We ran GGA-PBEsol on the 4-formula-unit perovskite SrTiO$_{3}$ cell containing 1 Mg and 2 Nb in place of Ti atoms (most favorable arrangement found, cell and ions relaxed, space group P1, referred to pseudo-cubic axes a ≤ b ≤ c) (remark: not checked against measurements; functionals disagree on how polar it is; the cell is polar, so this may be a frozen ferroelectric's response; omits the quantum motion that keeps real SrTiO3 non-polar; includes local shifts around the defects) and found that its ionic polarization P$_{ion}$ (nominal charges) is 11.1 μC/cm².

We ran optB88-vdW//r2SCAN+rVV10 on MoCl5 adsorbed on a full inhibitor layer of trichloro(propyl)silane (bound by Si(nPr)Cl3 → SiC3H7* + 3 Cl*; 2.0 per nm²), less one molecule per cell, on pristine Mo(110) (surface cell area 1.54 nm²) (remark: not checked against measurements; the inhibitors move aside, over an unknown barrier; the reference layer relaxed to a lower form) and found that its molecular ΔE$_{ads}$ (negative for binding) is -4.82 eV.

We ran transition-state theory on HSE06-D3(BJ)//r2SCAN+rVV10 with a ωB97M-V cluster correction on the reaction H* + H* → H2(g) (recombinative desorption) at the two atoms of one dimer (Si-H and Si-H) on H-terminated Si(001)-(2×1) under +1.5% in-plane strain (2.44 nm² supercell) (remark: r2SCAN+rVV10 missed its lab check on barriers) and found that its lg(k/s⁻¹) at 400 °C is -7.5, its lg(k/s⁻¹) at 600 °C is -2.7, its lg(k/s⁻¹) at 800 °C is 0.4 and its lg(k/s⁻¹) at 1000 °C is 2.4.

When a surface O atom (bonded to 3 Ti; 0.1 Å below the adsorbate-free surface's top heavy atom) beside reacted atomic H (turned into H2 (with H from the slab, with no bond to the surface)) on TiN(111) slab capped by a complete O plane in place of the next N plane, with one O–H bond per three capping O atoms (at a coverage of 1.08/nm²) is calculated with RPBE ΔSCF on r2SCAN+rVV10 geometries (remark: its lab check passed, but had no case like this; an idealized termination; other products may be lower), the oxygen 1s electron binding energy below the Fermi level after calibration against a single experimental peak is 529.98 eV.

When bulk SiGe (F-43m) in which Bi substitutes for 6.25% of the Si (N_Bi = 1.5×10²¹ cm⁻³) (ordered alloy, neutral dopants in a periodic supercell, undoped r2SCAN lattice parameters, without SOC) is calculated with r²SCAN (remark: not checked against measurements), the energy separation of the L valley from the lowest conduction band minimum in the undoped crystal is 0.421 eV and the Δ(E$_{L}$ − E$_{c}$) of the L conduction valley on doping is 0.007 eV.

When InP (space group F-43m) (in compression along [100], other stresses relaxed) is calculated with r²SCAN, the volumetric strain (expansion positive) under 0.8% compressive strain is -0.2 %, the volumetric strain (expansion positive) under 2% compressive strain is -0.6 %, the volumetric strain (expansion positive) under 4% compressive strain is -1.1 %, the volumetric strain (expansion positive) under 6% compressive strain is -1.7 %, the volumetric strain (expansion positive) under 8% compressive strain is -2.3 % and the volumetric strain (expansion positive) under 10% compressive strain is -2.9 %.

We ran r2SCAN ΔSCF on HSE06 geometries on an O atom (bonded to 4 Al at 1.85 to 1.98 Å; 4.0 Å from the defect's centre; 1.1 Å into the amorphous Al2O3 from the interface) at an O vacancy (charge +2; 5.1 Å into the amorphous Al2O3 from the interface) in a stack of amorphous Al2O3 on amorphous InGaZnO4 (remark: atoms' shifts narrowly missed their lab check; one small model of the interface; includes a wider rearrangement of the stack; the band offset between the layers probably has the wrong sign; not converged with the cell's size) and found that its O 1s CLS vs. mean BE inside defect-free a-InGaZnO$_{4}$ is 2.33 eV.

We ran PBE0-D3(BJ)//ωB97X-D3(BJ) on the formation of Cl⁻ and neutral InCl$_{2}$(py) by DEA to InCl$_{3}$(py) in the gas phase (py: pyridine) (remark: not checked against measurements) and found that its E$_{th}$ (thermochemical, 0 K) is 0.44 eV.

When the reaction [Ti(OH)$_{4}$(H$_{2}$O)$_{2}$] + Br⁻ + H⁺ ⇌ [TiBr(OH)$_{3}$(H$_{2}$O)$_{2}$] + H$_{2}$O in aqueous solution is calculated with ωB97M-V/SMD//B3LYP-D4 with 12 explicit outer waters (remark: not checked against measurements, and ωB97M-V/SMD's mean absolute error on binding constants is 1.8 log units), the log_10 K (25 °C) is -1.6 and the standard Gibbs free energy change for the reaction at 25 °C is 9.4 kJ/mol.

We ran r2SCAN ΔSCF on r2SCAN+rVV10 geometries on a surface Ni atom (bonded to 3 Si, and to N of the adsorbate; level with the adsorbate-free surface's top heavy atom) beside reacted NO (split into N (on Ni and Si) and O (on Si)) on bare NiSi (010) substrate (Pnma axes, b < a, c) (at a coverage of 0.89/nm²) (remark: its lab check passed, but had no case like this; the thin slab distorts; the surface is metastable, as it has a lower form; its calibration, in a metal, may not carry over; other products may be lower) and found that its nickel 2p3/2 electron binding energy below the Fermi level after calibration against a single experimental peak is 852.61 eV.

We ran transition-state theory with Eckart tunneling on r2SCAN-D4//ωB97X-D3(BJ) on ligand exchange between WCl$_{6}$ and SiH$_{3}$N(CH$_{3}$)$_{2}$ to give W(N(CH$_{3}$)$_{2}$)Cl$_{5}$ and SiH$_{3}$Cl in the gas phase (remark: not checked against measurements; part of the path wasn't followed, so the barrier may be higher) and found that its log10 of the bimolecular rate constant in cm³/(molecule·s) at 100 °C (high-pressure limit) is -31.9, its log10 of the bimolecular rate constant in cm³/(molecule·s) at 200 °C (high-pressure limit) is -28.6, its log10 of the bimolecular rate constant in cm³/(molecule·s) at 300 °C (high-pressure limit) is -26.4 and its log10 of the bimolecular rate constant in cm³/(molecule·s) at 400 °C (high-pressure limit) is -24.8.

We ran ωB97M-V/SMD//B3LYP-D4 on Si–Cl cleavage through HF-assisted water attack on SiCl$_{3}$-Cl in aqueous solution (3 extra explicit H2O, [etchant] = 1 M, second alternative to the lowest path found, associative) (remark: this method missed its lab check) and found that its ΔG‡(25 °C, largest rise from reactants or any earlier minimum) is 58.8 kJ/mol.

When MoCl5 adsorbed on a full inhibitor layer of HCOOH (bound by HCOOH + OH* → CHO2* + H2O; 4.1 per nm²), less one molecule per cell, on amorphous SiO2 with 4.1 OH per nm² (1.45 nm² cell) is calculated with r2SCAN+rVV10 (remark: not checked against measurements; one patch of a glass that a learned potential made; the slab has a lower form), the molecular ΔE$_{ads}$ (negative for binding) is -0.98 eV.

We ran RPBE on fcc Cu Σ5 (210)[001] symmetric tilt grain boundary with W segregant (1.17 at/nm² of solute) (remark: the same calculation in r2SCAN missed its lab check) and found that its lowest segregation energy E$_{seg}$,min with respect to the most stable solute site in bulk Cu (negative if bound) is -0.16 eV.

When the ZrN(100)-supported Au_6 cluster (bare support) (putative global minimum, unreacted with the surface) is calculated with RPBE (remark: the same calculation in r2SCAN+rVV10 missed its lab check; a larger cell may hold a lower, longer shape), the E$_{b}$ = [n E$_{adatom}$/slab − E$_{cluster}$/slab − (n − 1) E$_{slab}$]/n is -0.11 eV, the energy per metal atom referenced to the bulk phase of the metal is -0.07 eV, the cohesive energy per atom of the adsorbed cluster, including its bonding to the surface, vs. free atoms (positive = bound) is 2.53 eV, the energy required to break up into separate 4- and 2-atom clusters on the surface is -0.17 eV and the energy required to break up into separate 3- and 3-atom clusters on the surface is -0.09 eV.

We ran r²SCAN on W interstitial in a-Ni$_{60}$Nb$_{40}$ (starting positions at the largest voids, after relaxation, mean over sites) (remark: a learned potential made the glass) and found that its QTAIM charge of W at the equilibrium position is 0.02 e, its W Bader volume at the local minimum is 16.4 Å³, its W magnetic moment at the energy minimum is 0.0 μB and its d$_{NN}$ of W at its relaxed site is 2.43 Å.